Calculated properties

| Compound | Case | Method | Result |
|---|---|---|---|
| α-cristobalite SiO₂(101) surface with 4.9 single silanol groups/nm² | reaction OH* + EtOH → OEt* + H2O (surface group's replacement), 1.63 nm² cell | r2SCAN+rVV10 | energy of the slab's highest occupied state with respect to vacuum prior to reaction -8.31 eV; lowest unoccupied orbital energy of the unreacted slab on the vacuum scale -1.59 eV; out-of-plane dipole moment change per cell from the starting surface to the transition state (outward positive) 0.44 e Å |
| β-Si₃N₄(0001) terminated with 6.0 NH₂ and 6.0 NH groups per nm² | reaction N-H* + SnMe(NMe2)3 → N-SnMe(NMe2)2* + HNMe2 (first ligand exchange), 1.50 nm² cell | r2SCAN+rVV10 | E_HOMO − E_vac of the slab after the reaction step with any gaseous product removed -4.31 eV; post-reaction slab LUMO (vs. vacuum, any volatile product removed) -0.72 eV; outward dipole moment change Δμ per cell after the reaction step, relative to the surface before it, excluding any gas-phase product -0.06 e Å |